HfTiCN (R3m), neutral hafnium vacancy defect, 28-atom simulation cell by BLYP => density of states within about 0.4 eV of the Fermi level 0.218 states/eV per atom
Al3NiCoRh (Immm), neutral rhodium-on-cobalt antisite (site 2 of 2), 24-atom simulation cell by PBEsol => density of states within about 0.4 eV of the Fermi level 0.516 states/eV per atom, spin polarisation near the Fermi level 1.68 %, net spin moment of the cell 0.877 μB, largest spin moment on one atom 0.341 μB
WTaSe2Te2 (P3m1) by SCAN => density of states within about 0.4 eV of the Fermi level 0.393 states/eV per atom
SnSi5 (P-3m1), indium substituting for silicon (site 4 of 5), 1-in-30 replacement by LDA => density of states within about 0.4 eV of the Fermi level 0.116 states/eV per atom